Calculated properties

polar orthorhombic (Pca21) Hf0.5Zr0.5O2 with La on 3.12% of the cation sites, Y on 3.12% of the cation sites and compensating vacancies on 1.56% of the O sites (stress-free, one quasi-random Hf15Zr15LaYO63 cell) was studied in LDA (remark: not checked against measurements), where its unit-cell dimension a equals 5.214 angstrom, its b equals 5.013 angstrom and its unit-cell dimension along the c axis equals 5.046 angstrom.